Formula	Space group	Case	Method	Electron affinity [eV]	measured
wurtzite zinc selenide	P6<sub>3</sub>mc	(10-10) surface, thickness t = 10.5 Å	HSE06	3.62	ZnSe (cubic, F-43m): electron affinity = 4.09 eV